- Fe2Co2PtNi (P4/mmm), (110) surface, 4.1 Å film: PBE surface energy 1.87 J/m²
- cubic AlN (001) surface (Fm-3m, #225), 12.2 Å thick film: LDA surface energy 1.67 J/m²
- rhombohedral Li2Zn (11-20) surface (R3m, #160), 8.5 Å thick film: PBE+D4 surface energy 0.56 J/m²
- tetragonal Sr2HfZrO6 (100) surface (I4/m, #87), 8.7 Å thick film: PBE surface energy 1.12 J/m²